Simulation summary

[r2SCAN meta-GGA] O interstitial at the coincidence-site interface between θ-CuAl2(001) (Al-terminated) and WC-type TaN(0001) (Ta-terminated), solute coverage 1 atom per 1.08 nm², 3:15 coincidence cell, 15° rotation, TaN strained 0.1% and -3.7% (remark: not checked against measurements; an idealized interface, with no sites tried inside the TaN; the host has moments that may be an artifact; the conductor would break within itself first; the fracture surfaces are metastable): ΔE_FS of an interstitial solute, bulk CuAl2 site to CuAl2 fracture surface (negative if bound) = -0.83 eV